DFT-PBEsol predicts that Mn at the Σ7 (321)[-111] symmetric tilt grain boundary in fcc Rh (one solute atom per 0.81 nm²) (remark: the same calculation in r2SCAN missed its lab check) has a segregation energy at the most stable site, relative to a substitutional site in bulk Rh (negative = favorable segregation) of 0.00 eV.